Simulation summary

* solid Ti(C15H28N3)(NMe2)3 (C15H28N3 has SMILES CN(C)C(=NC1CCCCC1)[N-]C1CCCCC1), crystalline molecular solid, P21/c symmetry, primitive-cell Z = 4: r2SCAN-D4//rev-vdW-DF2 (remark: the same calculation in rev-vdW-DF2 missed its lab check on differences between like compounds) static-lattice sublimation energy 124.9 kJ mol⁻¹, sublimation enthalpy ΔH_sub at 298 K 121.3 kJ mol⁻¹, change in D4 dispersion energy on sublimation (static, gas minus crystal) 90.7 kJ mol⁻¹
* non-crystalline InGaZnO4 formed by cooling at 3 kelvin per picosecond, O atom (neighbours Ga at 1.83 Å (which has 3 O), Zn at 1.92 Å (4 O), In at 2.08 Å (5 O); 2.78 Å from the defect) at an O vacancy (charge +1; the missing O was bonded to 2 Ga and 1 Zn; nearest metals Ga at 1.6 Å, Zn at 1.7 Å, Ga at 2.1 Å, Zn at 3.6 Å and Zn at 3.6 Å): LAK on r2SCAN geometries (remark: a learned potential made the glass; this form is never the stable one in HSE06) s-orbital spin population in the atom's PAW sphere 0.004 electrons, α minus β p-electron population in the atom's PAW sphere 0.049 electrons
* Rb–Mo pair (neutral atoms, isolated), lowest-energy state found, with respect to the isolated atoms: scalar-relativistic r2SCAN (remark: not checked against measurements) energy relative to the separated atoms at R = 2.4 Å 1.069 eV, energy relative to the separated atoms at R = 2.6 Å 0.418 eV, energy relative to the separated atoms at R = 2.8 Å 0.007 eV, energy relative to the separated atoms at R = 3 Å -0.248 eV
* AlN(0001), with NH2 on three in four of the top Al atoms and NH3 on the rest, band of the wag of NH2 bonded to Al (mixed with the rock of NH2 bonded to Al; motion of the slab's own bonds; the highest in wavenumber of 3 such; one mode per cell), 1.0 nm² cell: GGA-PBEsol (remark: not checked against measurements; the slab has an unscreened polarization field; rough, from few k-points) total in-plane IR intensity per cell (both components added) 0.0 km/mol
* CoSi2(111) without adsorbates, its outer trilayer consisting of one Co plane between two Si planes, N atom (in C6H18N3Si; bonded to 2 C and Si, and to Si of the surface; one of 2 alike) of reacted SiH(NMe2)3 (split into C6H18N3Si (on Co and Si) and H (on Co)), at a coverage of 0.91/nm²: PBEsol ΔSCF on r2SCAN+rVV10 geometries (remark: not checked against measurements; other products may be lower) N 1s XPS chemical shift vs. gas-phase SiH[N(CH3)2]3 (N bonded to 2 C and Si) after adding the surface's pre-adsorption work function 1.03 eV
* gas-phase dissociative attachment (e + SiH(OH)2 → OH⁻ + SiH(OH)): CCSD(T)//ωB97X-D3(BJ) (remark: not checked against measurements) thermodynamic threshold (T = 0 K) 2.14 eV
* α-quartz O2Si [P3221, trigonal], interstitial C atom, total spin moment of 1 μB in the +1 charge state and 0 μB in the 0 charge state: HSE06 hybrid DFT (remark: one charge is never the lowest (negative U); the same atoms are lower as another defect; such energies were too low in their lab check) vertical emission energy for radiative capture of an electron by the defect in charge state +1 3.96 eV, vertical photoionization energy for electron emission from charge state 0 6.46 eV, E_em^vert (h⁺ capture, initial q = 0) 1.36 eV, Franck-Condon photoionization energy for hole release from charge +1 3.86 eV
* the gas-phase reaction TaF4(NEtMe) → TaF3(NEtMe) + F: r2SCAN-D4//PBE0-D3(BJ) bond dissociation energy at 298 K (as an enthalpy) 589.8 kJ mol⁻¹
* reaction MoCl(CO)2(g) → MoCl(CO)(g) + CO(g): PBE0-D3(BJ)//ωB97X-D3(BJ) (remark: not checked against measurements; a ground state's spin is unsure) ΔE_diss(0 K) 1.43 eV
* W [Im-3m, cubic], [-1-11] shear on (112) at fixed hydrostatic p = 8 GPa, other σ_ij relaxed, σ and ε taken with respect to the unsheared state at p: r2SCAN meta-GGA length of the most stretched W–W bond at 0% shear strain 3.142 Å, length of the most stretched W–W bond at 1.4% shear strain 3.162 Å, length of the most stretched W–W bond at 3.5% shear strain 3.194 Å, length of the most stretched W–W bond at 7% shear strain 3.250 Å, length of the most stretched W–W bond at 10.5% shear strain 3.309 Å, length of the most stretched W–W bond at 14% shear strain 3.371 Å
* Sc5Re2C7 [Cmmm], r2SCAN structure, axes c < a < b: HSE06 hybrid DFT G/A (ballistic) across (001) 0.255 ×10¹⁵ S/m², G/A (ballistic) across (100) 0.360 ×10¹⁵ S/m², G/A (ballistic) across (010) 0.0849 ×10¹⁵ S/m², G/A (ballistic) across (110) 0.318 ×10¹⁵ S/m², G/A (ballistic) across (101) 0.289 ×10¹⁵ S/m², G/A (ballistic) across (011) 0.251 ×10¹⁵ S/m²
* GeCl4 on fluorinated α-Al2O3(0001), bridging F density 15.3 × 10¹⁴ cm⁻², coverage 0.73 × 10¹⁴ cm⁻², molecular state: r2SCAN+rVV10 slab deformation energy 0.00 eV, adsorbate contribution to the deformation energy 0.00 eV, interaction energy of the deformed adsorbate and surface -0.34 eV, E_ads,nl (nonlocal dispersion part of the adsorption energy) -0.27 eV, change in zero-point energy upon adsorption 0.01 eV, highest harmonic vibrational frequency of the adsorbate 450 cm⁻¹
* bare InP (110) surface, reaction AsH2C(CH3)3(g) → AsHC(CH3)3* + H* (dissociative adsorption; AsHC(CH3)3 goes to the In atom and H to the P atom) at two bonded surface atoms (bare In and bare P), 1.47 nm² supercell: r2SCAN+rVV10 (remark: charges from the smooth valence density) total Bader charge of the atoms that came from the gas (at the transition state) -0.05 e, total Bader charge of the atoms that came from the gas (with the products adsorbed) -0.63 e
* amorphous InGaZnO_x (In/Ga/Zn molar ratio 5/1/6), O atom (bonded to 2 In and 2 Zn; to 1 In and 2 Zn without the defect; 2.81 Å from the defect) at an O vacancy holding one H (charge -1; as H on metal; the missing O was bonded to 2 In and 2 Zn; nearest metals Zn at 2.0 Å, Zn at 2.1 Å, In at 2.1 Å, In at 2.3 Å and In at 3.7 Å): r2SCAN meta-GGA (remark: such values missed their lab check; a learned potential made the glass; metals trap two of the electrons, and in HSE06 such forms are almost never as stable as charge +1; includes a lasting rearrangement of the glass) ¹⁷O QCC (C_Q) -2.16 MHz, quadrupolar asymmetry parameter η_Q 0.47
* the gas-phase dissociation Hdmae → CH2NMe2 + CH2OH, parent molecule: 2-dimethylaminoethanol: CCSD(T)//ωB97X-D3(BJ) (remark: not checked against measurements) ΔE_diss(0 K) 3.41 eV
* Cl⁺ fragment ion production via e⁻ + CFClBr → CFBr + Cl⁺ + 2e⁻ in the gas phase: r2SCAN-D4//ωB97X-D3(BJ) (remark: not checked against measurements) thermodynamic threshold (T = 0 K) 15.86 eV